First-principles data

Formula, Case, Functional, Remark, Infrared intensity per cell for polarization perpendicular to the surface [km/mol]
adsorbate-free (-111) face of monoclinic-phase HfO2, "band of the umbrella of CH3 bonded to N (mixed with the antisymmetric deformation of CH3 bonded to N; 2 modes per cell) at the reacting site after the step SiMe3(NMe2) → SiMe3* + NMe2*, A_cell = 1.3 nm²", rev-vdW-DF2, not checked against measurements; the product may have lower forms, 1.5